[HSE06] Li6Zr4S11 (P-1): calculated bandgap = 1.81 eV
[r2SCAN] orthorhombic silver niobate (AgNbO3) (Pmc21, no. 26): formation energy = -2.08 eV per atom